Simulation summary

At the HSEsol level, Cs2P3 [Fmmm] shows a computed direct gap Eg^dir of 1.38 eV, a computed band gap including spin-orbit coupling of 1.38 eV, a ρ of 3.43 g/cc and an energy relative to competing phases of -40 meV per atom.
According to HSE06, V2FeO6 [#12] has a computed direct gap Eg^dir of 2.10 eV, a ρ of 3.54 g/cc and an energy relative to competing phases of 39 meV per atom.
At the HSE06 level, Lu6Ca2SrO12 [#174] shows a computed direct gap Eg^dir of 4.65 eV.
At the r2SCANh level, BaTe2O6 [#63] shows a computed direct gap Eg^dir of 3.94 eV, a computed band gap including spin-orbit coupling of 3.35 eV, a ρ of 6.17 g/cc and an energy relative to competing phases of -21 meV per atom.
At the HSE06 level, Na3VO4 [Pmn21] shows a computed direct gap Eg^dir of 5.82 eV.
At the HSE06 level, TaBr4Cl [P-1] shows a computed direct gap Eg^dir of 3.17 eV.
According to HSE06, MoO2 [#62] has a computed direct gap Eg^dir of 1.64 eV.
According to r2SCAN0, MoHfO4 [#13] has a computed direct gap Eg^dir of 3.03 eV, a ρ of 7.99 g/cc and an energy relative to competing phases of 58 meV per atom.